Computed values

Ga₅Co₂Ti₄ in #10 by r²SCAN => K_0 128 GPa